| compound | symmetry | method | remark | ΔE_f [eV/atom] |
|---|---|---|---|---|
| LiNbO3-type zinc metagermanate | - | DFT-HSE06 | doubtful: it includes the strain energy of another functional's geometry | -1.61 |
| BAl3Sb2As2 | Cmm2 | DFT-PBEsol | - | -0.01 |
| SrCu2Se2 | C2/c | DFT-PBEsol | - | -0.79 |
| Ag2SbGaTe4 | Ama2 | PET-MAD-S 1.6 (machine-learned potential) | - | -0.13 |
| BaAg2SnSe4 | P2 | MACE-MPA-0 (machine-learned potential) | - | -0.66 |
| Hf5In2N3 | R-3m | DFT-r2SCAN | - | -1.34 |
| Sc2AlInTe6 | Cm | MS1 | doubtful: it includes the strain energy of another functional's geometry | -0.78 |
| TaCrW | P-4m2 | DFT-PBEsol | - | 0.02 |